Calculated properties

Compound; Space group; System; Functional; Remark; Result
Hg2TeI; Cmcm; -; r2SCAN+D3; -; average volume per atom 36 Å³/atom
CsLaS2; R-3m; -; r2SCAN meta-GGA; -; "theoretical density 4.24 g/cm^3; energy above the lowest-energy combination of other phases -143 meV/atom; cohesive energy 4.81 eV per atom"
Ag3PSe4; I-4, tetragonal; -; vdW-DF-cx; -; net spin moment 0.0 μ_B/atom
Cs6SnI2; Fm-3m; -; GGA-PBE; -; net spin moment 0.0 μ_B/atom
MnSiF6; R-3, rhombohedral; -; HSE06 hybrid DFT; -; E_form -3.2 eV per atom
SrCeN2; R3m, rhombohedral; -; r2SCAN meta-GGA; the magnetic order is undecided; net spin moment 0.0 μ_B/atom
Tl2Cd2Pt3S6; R-3m, rhombohedral; -; HSE06 hybrid DFT; -; calculated smallest valence-to-conduction band separation at the same k-point 1.60 eV
Ni2Mn3F10; C2/m; transition: Curie; r2SCAN+U fit to orders, Monte Carlo; -; Curie temperature from energy mapping 66 K
ZrGeSb; P4/nmm, tetragonal; -; GGA-PBE; -; E_form -0.6 eV per atom
Li3Cr2O5; P1; -; r2SCAN+U; -; E_form -2.3 eV per atom
LuWN3; Pna21, orthorhombic; -; G0W0@r2SCAN (with r2SCAN's spin-orbit coupling added); -; "calculated min. direct gap (G0W0, incl. SOC) 2.16 eV; lowest direct bandgap relative to the fundamental bandgap (one-shot GW with spin-orbit interaction) 0.14 eV"
Ba4Cu3TeO12; C2/m, monoclinic; -; r2SCAN meta-GGA; -; "maximum local magnetic moment 0.91 μ_B; volume magnetization μ_0M 0.00 T; FM stabilisation energy against the most favourable competing order -30 meV per magnetic atom"